DFT results

zinc oxide / HSE06 (remark: or more) / minimum same-k energy spacing from the lowest conduction band to the next near the conduction band minimum in HSE06: 3.00 eV